- OH-terminated amorphous HfO2 (6.7 OH nm⁻²), (cyclopentadienyl)trimethoxohafnium adsorbed on a full inhibitor layer of aniline (bound by aniline + OH* → C6H6N* + H2O; 4.2 per nm²), less one molecule per cell,, supercell area 1.19 nm², p_gas = 10 Pa: transition-state theory on r²SCAN+rVV10 (remark: not checked against measurements; it binds more strongly between the inhibitors; one patch of a glass that a learned potential made; rates may be too high at low temperature; with estimated vibrations) log₁₀ of the equilibrium fractional surface coverage of the undissociated molecule at 250 °C, reactions excluded -5.8
- bare TiN(100), Mo(CO)6 adsorbed on a full inhibitor layer of benzotriazole (bound by benzotriazole → C6H4N3* + ½ H2; 5.0 per nm²), less one molecule per cell,, 1.78 nm² cell, gas at 10 Pa: transition-state theory on optB88-vdW//r²SCAN+rVV10 (remark: not checked against measurements; with estimated vibrations) log₁₀ of the equilibrium fractional surface coverage of the undissociated molecule at 250 °C, reactions excluded -8.5